VAu2 in Cmcm by MS-PBEl (remark: doubtful: the cells may differ in a second way, such as a distortion that only some of them made, so their differences needn't come from the stated change) -> N(E) within ~0.4 eV of EF 0.522 states/eV per atom
Cu₂CdSnTe₄ in Aem2, No. 39 by GGA-PBEsol (remark: doubtful: it relaxed to a cell whose proportions differ from the given one's by over 8%) -> N(E) within ~0.4 eV of EF 0.334 states/eV per atom, VRH shear modulus G 14.90 GPa, Young's modulus E in the Hill approximation 40.57 GPa, ω_max(Γ) of the simulation cell 190.6 1/cm, relative energy E_rel (reference: I4̄2m ordering) 46.23 meV atom⁻¹, polycrystalline Poisson's ratio ν (Hill average) 0.361
Ga3B5N6As2 in Pmm2, on the lattice of Al3B5N6As2 by rev-vdW-DF2 -> N(E) within ~0.4 eV of EF 0.214 states/eV per atom
Pb7SiC4 in P3m1, at 8 GPa by HSE -> N(E) within ~0.4 eV of EF 0.262 states/eV per atom
WSbS₅ in C2/c, No. 15 by GGA-PBEsol -> N(E) within ~0.4 eV of EF 0.391 states/eV per atom
CoNiZrSi₂ in F222, No. 22 by HSE -> N(E) within ~0.4 eV of EF 0.388 states/eV per atom
TiMo₃S₆Te₂ in P3m1, No. 156, (0001) biaxial strain, ε = +0.8% by r2SCAN+D3(BJ) -> N(E) within ~0.4 eV of EF 0.222 states/eV per atom, strain energy 1.640 meV atom⁻¹, mean biaxial stress (tension positive) 1.751 GPa
NbSn4S6Se4 in P3m1, +1.2% shear strain between [11-20] and [1-100] by rMS-RPBEl -> N(E) within ~0.4 eV of EF 0.169 states/eV per atom